Simulation summary

| compound | symmetry | system | theory | result |
|---|---|---|---|---|
| Zr$_4$P$_3$O | Cmmm, orthorhombic | [001]–[010] shear strain: +3.6% | DFT-r2SCAN | DOS within ~0.2 eV of E$_F$ 0.520 states/eV per atom; strain energy per atom 3.606 meV/atom; τ 1.919 GPa |
| TiVHf$_2$S$_8$ | P-3m1, trigonal | - | rVV10 | mean atomic volume 20.8 A^3/atom |